Relaxed structures from a DFT study of C2H4 adsorbed on aminated monoclinic HfO2(001), with 3.8 bridging NH2 and 3.8 bridging OH per nm²

They can include metastable forms and reference structures, such as a clean host or a free molecule. Learned potentials proposed many of the starting structures, and made any amorphous part.

A slab (C2H28Hf32N8O64), relaxed in r2SCAN+rVV10 with the first 40 atoms held:
134
Lattice="10.179 0 0 0 10.3684 0 0 0 33" pbc="T T F"
H 4.284 1.05 5.001
H 9.373 1.047 5
H 4.287 6.232 5
H 9.374 6.232 5.001
H 3.098 2.048 5.49
H 8.188 2.046 5.488
H 3.101 7.231 5.486
H 8.187 7.23 5.488
N 3.767 1.36 5.815
N 8.857 1.359 5.814
N 3.769 6.543 5.813
N 8.856 6.543 5.814
O 4.429 3.962 6.258
O 9.518 3.962 6.258
O 4.428 9.146 6.258
O 9.518 9.146 6.258
H 0.518 0.019 6.366
H 5.608 0.019 6.365
H 0.519 5.203 6.365
H 5.607 5.203 6.369
O 1.145 0.739 6.639
O 6.234 0.739 6.64
O 1.146 5.925 6.638
O 6.234 5.923 6.642
Hf 2.993 4.974 7.156
Hf 8.082 4.974 7.157
Hf 2.992 10.159 7.157
Hf 8.082 10.158 7.157
Hf 5.071 2.413 7.383
Hf 10.161 2.412 7.382
Hf 5.071 7.597 7.383
Hf 10.16 7.596 7.383
O 1.775 3.385 7.637
O 6.864 3.384 7.637
O 1.775 8.568 7.637
O 6.864 8.569 7.637
O 3.574 1.24 8.471
O 8.664 1.239 8.471
O 3.574 6.424 8.47
O 8.663 6.423 8.471
O 4.038 3.897 8.775
O 9.128 3.897 8.774
O 4.039 9.082 8.775
O 9.127 9.081 8.776
O 0.783 1.688 9.326
O 5.872 1.689 9.328
O 0.783 6.872 9.327
O 5.871 6.875 9.328
Hf 2.464 2.776 9.657
Hf 7.554 2.776 9.657
Hf 2.464 7.96 9.656
Hf 7.552 7.961 9.658
Hf 4.699 0.223 10.111
Hf 9.787 0.223 10.11
Hf 4.697 5.407 10.11
Hf 9.787 5.407 10.11
O 1.318 4.297 10.371
O 6.409 4.299 10.369
O 1.319 9.482 10.369
O 6.41 9.483 10.373
O 3.129 1.333 11.046
O 8.217 1.333 11.048
O 3.128 6.517 11.046
O 8.217 6.518 11.047
O 3.623 3.841 11.332
O 8.714 3.839 11.33
O 3.625 9.024 11.331
O 8.714 9.025 11.336
O 0.342 0.871 12.011
O 5.431 0.87 12.016
O 0.339 6.056 12.015
O 5.431 6.055 12.013
Hf 2.055 4.949 12.269
Hf 7.147 4.95 12.268
Hf 2.056 10.132 12.267
Hf 7.149 10.135 12.274
Hf 4.285 2.401 12.72
Hf 9.378 2.401 12.721
Hf 4.289 7.586 12.72
Hf 9.377 7.588 12.725
O 0.891 3.469 13.038
O 5.978 3.471 13.034
O 0.893 8.651 13.035
O 5.985 8.651 13.035
O 2.707 1.276 13.609
O 7.801 1.281 13.616
O 2.711 6.461 13.61
O 7.798 6.464 13.612
O 3.184 3.937 13.904
O 8.277 3.941 13.898
O 3.188 9.12 13.899
O 8.281 9.131 13.913
O 4.958 1.818 14.748
O 10.053 1.813 14.748
O 4.963 6.999 14.753
O 10.053 6.999 14.755
Hf 1.677 2.755 14.99
Hf 6.764 2.759 14.982
Hf 1.68 7.939 14.985
Hf 6.77 7.941 14.987
Hf 3.757 0.208 15.22
Hf 8.839 0.223 15.248
Hf 3.752 5.396 15.225
Hf 8.839 5.394 15.226
O 0.524 4.451 15.695
O 5.611 4.451 15.697
O 0.526 9.629 15.693
O 5.615 9.633 15.69
H 1.146 5.171 15.984
H 6.234 5.169 15.988
H 1.146 10.348 15.983
H 6.237 10.358 15.977
O 2.328 1.22 16.136
O 7.372 1.216 16.134
O 2.315 6.405 16.139
O 7.405 6.406 16.14
N 8.07 3.814 16.549
N 2.98 3.822 16.563
N 2.987 9.003 16.556
N 8.067 9.001 16.566
H 3.648 3.135 16.891
H 8.739 3.12 16.865
H 3.652 8.309 16.876
H 8.728 8.303 16.885
H 2.467 4.147 17.374
H 7.551 4.111 17.367
H 2.47 9.307 17.372
H 7.536 9.293 17.378
H 9.995 0.076 18.208
H 1.345 1.995 18.233
C 9.654 1.066 18.496
C 0.306 2.103 18.523
H 8.607 1.161 18.759
H 10.148 3.09 18.822
